Calculated properties

At the DFT (r2SCAN) level, Cl interstitial migration in titanium disilicide (TiSi2) [Cmcm] (on the way Cl takes a site of Si and pushes that atom out, at the highest saddle for diffusion within the (010) plane, Cl next to 4 Si and 1 Ti, host Si displaced off the lattice sites) shows a shortest Cl-Si distance of 2.11 Å, a shortest Cl-Ti distance of 2.24 Å, a distance of Cl from the nearest ideal Si site (a vacated one) of 1.07 Å and a length of Cl's hop of 2.23 Å.